DFT results

## a-SiO2 (4.1 OH/nm²), surface O atom (bonded to Si, and to Al of the adsorbate; 0.2 Å below the adsorbate-free surface's top heavy atom) beside reacted AlMe2(OiPr) (split into C4H10AlO (on O) and CH3 (on Si)), coverage 0.69 × 10¹⁴ cm⁻²
PBEsol ΔSCF on r2SCAN+rVV10 geometries results
remark: its lab check passed, but had no case like this; one small patch, and a learned potential made the glass; the surface is metastable, as it has a lower form; other products may be lower
core-level O 1s binding energy (from the vacuum level of the adsorbate-free surface, calibrated to one measured line): 537.56 eV
core-level O 1s binding-energy shift (relative to the substrate's own line): -0.60 eV